First-principles data

the RPA on formation and cohesion (on r2SCAN's orbitals) run on Hf2Si (I4/mcm) finished: formation energy from exact exchange plus RPA correlation (EXX+RPA) = -0.71 eV atom⁻¹, cohesive energy in the random-phase approximation = 6.42 eV atom⁻¹; vs experiment: formation enthalpy = -190 kJ/mol (298 K)